When a surface O atom (bonded to 2 Hf, and to Al of the adsorbate; 0.1 Å above the adsorbate-free surface's top heavy atom) beside intact adsorbed AlMe2Cl on clean m-HfO2(001) (adsorption density 0.95 nm⁻²) is calculated with r2SCAN ΔSCF on r2SCAN+rVV10 geometries (remark: its lab check passed, but had no case like this; the surface is metastable, as it has a lower form; a bond of the surface opens), the O 1s core ionization energy (relative to the vacuum level of the surface with no adsorbate, calibrated using one experimental peak) is 536.13 eV, the O 1s binding energy shift relative to the substrate peak is 0.08 eV, the ΔBE_initial(O 1s) vs. substrate peak is -0.30 eV and the relaxation contribution to the O 1s chemical shift with respect to the substrate peak is 0.38 eV.

When thermal atomic layer deposition of iridium on Ir(211) from alternating pulses of Ir(hfac)(CO)2 and H2O (doses: 10 Pa for 2 s then 100 Pa for 10 s, with 5 s purges, hfac: hexafluoroacetylacetonate) is calculated with a mean-field microkinetic model on r2SCAN+rVV10//rev-vdW-DF2 (worse than guessing on published processes) (remark: this model missed its lab check; every site acts as a step edge in the model; the precursor already loosens a ligand as it lands; the model has no sink for the precursor's carbon, so any that stays limits growth; self-limited growth), the net growth per cycle (GPC) of Ir at 300 °C is 5.0 atoms/nm² and the net growth per cycle (GPC) of Ir at 400 °C is 3.8 atoms/nm².

When an In atom (bonded to 6 O; to 7 O without the defect; 3.42 Å from the defect) at an O vacancy holding one H (charge +1; as H on metal; the missing O was bonded to 3 In and 1 Zn; nearest metals In at 1.8 Å, In at 2.0 Å, Zn at 2.2 Å, In at 2.4 Å and In at 3.4 Å) in amorphous In-Zn-O with In:Zn = 5:1 is calculated with HSE06 on r2SCAN geometries (remark: such values missed their lab check, which had only other elements; a learned potential made the glass; includes a lasting rearrangement of the glass), the quadrupole coupling constant C_Q of ¹¹⁵In is -151 MHz.

When the reaction Sc* + 3 F* + 3 HCOOH(g) → Sc vacancy + Sc(HCOO)3(g) + 3 HF(g) at a top Sc atom (originally bonded to 6 F) on hexacoordinate site on the (100) face of ScF3 (surface unit cell of 1.62 nm²) is calculated with RPBE//r2SCAN+rVV10 (remark: r2SCAN+rVV10 missed its lab check on which materials etch; includes a rearrangement of the surface; the vacancy's form may be peculiar to r2SCAN+rVV10), the ΔE_overall per atom removed is 4.45 eV.

We ran r2SCAN+rVV10 on the band of the O-H stretch of weakly hydrogen-bonded OH bonded to Si (one mode per cell) at the reacting site after the step O-HfCl3* + MeNH2 → O-HfCl2(NHMe)* + HCl (earlier: HfCl4 binds at O-H and loses Cl as HCl) on α-cristobalite SiO2(101) with 4.9 single silanols per nm² (1.6 nm² cell) (remark: such values missed their lab check in r2SCAN+rVV10; the product may have lower forms; rough for a hydrogen-bonded group) and found that its anharmonic vibrational frequency in the Morse approximation is 3602 cm⁻¹.

When Bi_3/NiAl(110) (clean surface) (lowest total energy among the structures sampled, no cluster-surface reaction) is calculated with r2SCAN+rVV10 (remark: this method missed its lab check), the E_b/n relative to isolated adatoms (positive = attractive) is 0.11 eV, the ΔE for detaching one adatom to infinite separation on the surface is 0.12 eV and the mean adsorption energy per atom relative to free atoms (positive = exothermic) is 3.46 eV.

We ran PBEsol on rescaled r2SCAN geometries on an excess fluorine atom in a-Al60Ti40 (before zero-point correction, for one supercell, atom in its lowest-energy position 2.05 Å, 2.05 Å, 2.11 Å and 2.14 Å from four nearby Ti atoms) (remark: not checked against measurements; a learned potential made the glass) and found that its energy of solution per solute atom at the most favorable site with respect to gas-phase F2 is -3.49 eV.

We ran RPBE//rev-vdW-DF2 on the reaction Ti(CH3)Cl3* + H* → TiCl3* + CH4* on Si/Ti-terminated C54-TiSi2(131) (axes a < b < c) (remark: this method puts whole depositions too far uphill) and found that its reaction energy relative to isolated adsorbed species, without coadsorbate interactions is -1.62 eV.

When an In atom (bonded to 6 O; 3.92 Å from the defect) at an O vacancy with one H 4.0 Å away (charge -1; as H on metal; the missing O was bonded to 2 In and 2 Zn; the metals nearest to the vacant site are Ga at 1.6 Å, In at 1.6 Å, Zn at 2.1 Å, Ga at 3.2 Å and Zn at 3.4 Å) in a-InGaZnO (In:Ga:Zn = 3:1:1) is calculated with DFT-r2SCAN (remark: not checked against measurements; a learned potential made the glass; it may ionize in a larger cell; metals trap two of the electrons, and in HSE06 such forms are almost never as stable as charge +1; without the cell's charged background, about 0.2 eV higher per unit of positive charge; with the core hole its sign may differ), the initial-state contribution to the In 1s binding energy shift from the average over In atoms in the defect-free film is -0.39 eV and the initial-state indium 1s core-electron binding energy minus that of the same atom without the defect is 0.03 eV.

When a bilayer of PtSSe (Se-Pt-S from the bottom) on H-MoTe2 in AbA CbA stacking (site letters run upward, cations lowercase and anions uppercase, layers constrained to equal in-plane lattice constants) is calculated with HSE06 on r2SCAN+rVV10 geometries (remark: not checked against measurements), the energy of the valence band top at K measured from the vacuum level above is -6.124 eV, the layer-resolved VBM weight (layer 1, numbered bottom to top) is 99 %, the layer-resolved VBM weight (layer 2, numbered bottom to top) is 1 %, the CBM energy at the K point referenced to the top-surface vacuum level is -4.711 eV, the share of the CBM partial charge density in layer 1 from the bottom is 100 % and the share of the CBM partial charge density in layer 2 from the bottom is 0.00 %.

When Nb on Ge's site in rutile GeO2 [P42/mnm] (net spin 0 μB at charge +1 and 1 μB at charge 0) is calculated with DD-r2SCAN (remark: such values missed their lab check), the free-to-bound emission linewidth at 0 K (electron capture in charge state +1) is 0.59 eV and the emission linewidth at 0 K for hole capture by the 0 charge state is 0.59 eV.

We ran DD-r2SCAN + one-dimensional multiphonon theory with HSE06 coupling on the Au_Si–B_Si pair in diamond cubic silicon (N↑ − N↓ equivalent to 2 μB at q = 0 and 3 μB at q = -1) (remark: the spin is unsure; the pair isn't bound at some charges; from an extrapolated curve; other routes probably dominate; such values missed their lab check badly, and real capture can be far faster) and found that its hole-capture cross section of the -1 charge state at 300 K, direct multiphonon process is 7.8e-21 cm².

We ran ωB97X-D3(BJ) on the transition state of the gas-phase abstraction Ga(CH3)3 + Br → Ga(CH2)(CH3)2 + HBr (doublet path) and found that its r_C–H (breaking bond) is 2.48 Å, its Mayer bond order for the C-H bond being cleaved is 0.04, its forming Br–H bond length is 1.43 Å and its Mayer bond order of the incipient Br···H bond is 0.94.

We ran binary-encounter-Bethe (BEB) theory on G0W0 levels//ωB97X-D3(BJ) on gaseous BHEt (name: ethylhydridoboron) (remark: not checked against measurements) and found that its σ_ion (total, electron impact, 70 eV) is 8.68 Å², its σ_ion (total, electron impact, 100 eV) is 8.31 Å², its σ_ion (total, electron impact, 200 eV) is 6.42 Å², its σ_ion (total, electron impact, 500 eV) is 3.69 Å² and its σ_ion (total, electron impact, 1000 eV) is 2.22 Å².

We ran ωB97M-V/SMD//B3LYP-D4 on TS2 for OH⁻-mediated Si–C bond cleavage of Si(OH)3–CH3 in water, a cluster model of a low-k organosilicate (2 further explicit waters, etchant at 1 mol/L, associative path; at this point: Si-C breaks and H transfer) and found that its bond order (Wiberg) of the Si–C linkage to the departing fragment is 0.19, its IAO charge on the central Si atom is 1.88 e and its IAO charge on the leaving C is -1.07 e.

We ran DFT-r2SCAN on the C_i–O_i pair in 4H-silicon carbide (μ_tot(q = 0) = 0 μB, μ_tot(q = -1) = 1 μB, q = 0 in a metastable atomic configuration) and found that its offset ΔQ of the potential energy curve minima for charge states 0 and -1 is 0.72 amu^½ Å and its ΔR_max between charge states 0 and -1 is 0.06 Å.